DFT results

| Formula | Symmetry | Functional | 300 K mean free path of conduction electrons [nm] |
|---|---|---|---|
| cubic TlTh₃N | Pm3̄m, cubic | phonons alone in PBEsol, at 300 K | 4.8 |
| tetragonal PtCaSi₃ | I4mm, tetragonal | phonons alone in PBEsol, at 300 K | 8.3 |
| hexagonal CuPt | P6₃/mmc, hexagonal | phonons alone in PBEsol, at 300 K | 21.8 |
| LiPd4InSi | P4/mmm | phonons alone in PBEsol, at 300 K | 24.1 |
| hexagonal Zn₂Ir₄ReLi | P6̄m2, hexagonal | phonons alone in PBEsol, at 300 K | 7.0 |
| trigonal Ga₂YSi₂ | P3̄m1, trigonal | phonons alone in PBEsol, at 300 K | 12.9 |
| SrThAu2Ge2 | P-3m1 | phonons alone in PBEsol, at 300 K | 14.2 |
| TiGe2 | Cmcm | phonons alone in PBEsol, at 300 K | 10.5 |
| hexagonal Be₃Li₂Si | P6₃/mmc, hexagonal | phonons alone in PBEsol, at 300 K | 31.7 |
| rhombohedral Ti₂C | R3̄m, rhombohedral | phonons alone in PBEsol, at 300 K | 5.9 |
| RhHg2 | P4/mmm | phonons alone in PBEsol, at 300 K | 30.8 |
| orthorhombic AlThLa₂ | Cmcm, orthorhombic | phonons alone in PBEsol, at 300 K | 1.2 |
| Heusler InPd₂Y | - | phonons alone in r2SCAN, at 300 K | 5.3 |
| SnHf₂C MAX phase | - | phonons alone in PBEsol, at 300 K | 10.5 |
| hexagonal Bi₂RuZr₆ | P6̄2m, hexagonal | phonons alone in PBEsol, at 300 K | 1.6 |
| hexagonal AgTh₂Si₃ | P6̄m2, hexagonal | phonons alone in PBEsol, at 300 K | 12.2 |
| rhombohedral Al₆GaAg | R3̄m, rhombohedral | phonons alone in PBEsol, at 300 K | 12.7 |
| orthorhombic Rh₃Ca₂Na₂H₁₂ | Fmmm, orthorhombic | phonons alone in PBEsol, at 300 K | 66.5 |
| hexagonal Cd₂HgMg₆ | P6̄2m, hexagonal | phonons alone in PBEsol, at 300 K | 16.4 |
| tetragonal ordered PdCd₀.₅Zn₀.₅ | I4/mmm, tetragonal | phonons alone in PBEsol, at 300 K | 34.0 |
| tetragonal In₂Mg₃Li | P4/mmm, tetragonal | phonons alone in PBEsol, at 300 K | 14.8 |
| hexagonal Ga₂Ir₃La | P6/mmm, hexagonal | phonons alone in PBEsol, at 300 K | 3.4 |
| hexagonal Ti₄MgC₂S | P6̄m2, hexagonal | phonons alone in PBEsol, at 300 K | 10.5 |